DFT results

LAK on r²SCAN geometries gives an O atom (bonded to 1 In and 2 Ga; 3.91 Å from the defect) at an O vacancy holding one H (charge +1; as H on metal; the missing O was bonded to 2 In and 1 Ga; nearest metals Ga at 1.9 Å, In at 2.1 Å, In at 2.5 Å, Ga at 3.5 Å and In at 3.5 Å) in InGaZnO₄ (amorphous, quench rate = 270 K/ps) (remark: such values missed their lab check; a learned potential made the glass) a nuclear quadrupole coupling constant C_Q of ¹⁷O of 4.13 MHz.